{"compound": "(OH + H)/Ge(100)-(2×1) (one pair per dimer, all OH on one side of the row)", "system": "reacted SiH2I2 (split into H3IO2Si (with H2O2 from the slab, with no bond to the surface), H (on Ge) and I (on Ge)), θ = 0.78 nm⁻²", "method": "r2SCAN on r2SCAN+rVV10 geometries", "remark": "other products may be lower", "adsorption-induced vacuum level shift ΔE_vac (relative to the surface without adsorbate) [eV]": 0.24}
{"compound": "the reaction Ni(CH3C(O)CHC(CH2)O)* → Ni* + CH3C(O)CHC(CH2)O* on Al-terminated NiAl(100)", "method": "RPBE//rev-vdW-DF2", "remark": "this method puts whole depositions too far uphill", "reaction energy at infinite separation of the adsorbed species [eV]": -0.49}
{"compound": "uncovered (110) surface of SnO2 with the rutile structure", "system": "ordered monolayer of the phosphonic acid C10H6F17O3P (R-PO(OH)2 → RPO3H* + H*, R = 1H,1H,2H,2H-perfluorodecyl, H* on a surface anion)", "method": "r2SCAN+rVV10 on rev-vdW-DF2 geometries", "remark": "this kind of calculation missed its lab check; sensitive to the slab's thickness; at one density or more, a proton has passed between the heads, so the equation gives their average form; at one density or more, protons moved, so the layer isn't quite the equation's product", "surface coverage that minimizes the energy per molecule (out of 1.86, 2.33 and 3.11) [molecules/nm²]": 1.86}
{"compound": "α-AlF3(01-12) at its fivefold site", "system": "ligand transfer F* + SiHCl(CH3)2 → Cl* + SiHF(CH3)2, which hands Cl to a top Al atom (originally bonded to 5 F), 1.92 nm² cell", "method": "RPBE//r2SCAN+rVV10", "remark": "not checked against measurements; the ligand ends on another atom", "reaction energy from the most strongly bound state found to the separated products [eV]": 0.64}
{"compound": "parallel two-layer GaS with the top layer sliding from BccB to CaaC over an AbbA bottom layer", "system": "under a normal load of 8 GPa, stacking sequence read from the bottom, uppercase = anion", "method": "r2SCAN+rVV10", "remark": "not checked against measurements", "lattice constant (fixed at the monolayer value) [Å]": 3.576, "electrostatic potential step change (top − bottom, in vacuum) [mV]": 74.4, "reversible 2D polarisation P⊥ (half the absolute change in perpendicular dipole moment per unit area) [pC/m]": 0.329, "barrier height along the sliding path [meV per unit cell]": 70.02, "energy barrier per unit area for interlayer sliding [meV Å⁻²]": 6.321, "single-layer 2D elastic constant C11 [N/m]": 97.3}
{"compound": "F on O's site in amorphous InGaZnO4", "system": "at an O site originally bonded to Ga at 1.92 Å, Zn at 1.94 Å, Zn at 1.99 Å, Zn at 2.06 Å", "method": "DD-PBE0", "remark": "a learned potential made the glass; not checked against measurements; one site in one model", "Fermi level, counted upwards from the conduction band minimum, at which the ion takes two electrons and parts into a neutral O vacancy and a distant ion (charge +1) [eV]": 0.28}
{"compound": "the gas-phase ligand exchange In(CH3)3 + BBr3 → In(CH3)2Br + BBr2CH3", "method": "transition-state theory with Eckart tunneling on PW6B95-D3(BJ)//ωB97X-D3(BJ)", "remark": "not checked against measurements", "log10 of the high-pressure-limit rate constant (cm³ molecule⁻¹ s⁻¹) at 100 °C": -17.9, "log10 of the high-pressure-limit rate constant (cm³ molecule⁻¹ s⁻¹) at 200 °C": -17.4, "log10 of the high-pressure-limit rate constant (cm³ molecule⁻¹ s⁻¹) at 300 °C": -17.0, "log10 of the high-pressure-limit rate constant (cm³ molecule⁻¹ s⁻¹) at 400 °C": -16.8}
{"compound": "adsorbate-free α-quartz SiO2(0001) terminated by siloxane bridges", "system": "etch step (*O)2SiF2 + HF(g) + NH3(g) → (*O)SiF3 + *OH + NH3(g) (HF breaking the Si-O back bond, with NH3 as the proton's relay; once the site has reacted with 2 HF), A_cell = 1.44 nm²", "method": "HSE06-D3(BJ)//r2SCAN+rVV10", "remark": "r2SCAN+rVV10 missed its lab check on barriers; a barrierless path may exist; a better way to the gas may need less; a higher saddle may lie on the way; the saddle covers only a later part of the step", "overall barrier height (greatest energy of any state above any preceding one, desorption steps included) [eV]": 1.03}